Calculated properties

Crystal  Case  Theory  Remark  per-atom permeation barrier relative to gaseous Cl2 [eV]
single Cl atom inserted into amorphous Ta36Si14N50  averaged over cells, excluding ZPE  DFT (r2SCAN)  not checked against measurements; leaves out a cell with no converged saddle; for H in metallic glasses such barriers are mostly above the measured ones; a learned potential made the glass  3.84